Calculated properties

Calculations on a Ga atom (neighbours O at 1.88, 1.90, 1.92, 2.06 and 2.19 Å; nearest metal In at 2.95 Å; 3.43 Å from the defect) at an O vacancy (charge +2; the missing O was bonded to 2 In and 2 Ga; nearest metals Ga at 2.0 Å, Ga at 2.3 Å, In at 2.5 Å, In at 2.5 Å and Ga at 3.0 Å) in amorphous InGaZnO4 (cooled at 3 K/ps) with LAK ΔSCF on r²SCAN geometries (remark: not checked against measurements; a learned potential made the glass; without the cell's charged background, about 0.2 eV higher per unit of positive charge) yield a core-level Ga 2p binding-energy shift (relative to its element's mean in the defect-free film) of 0.70 eV.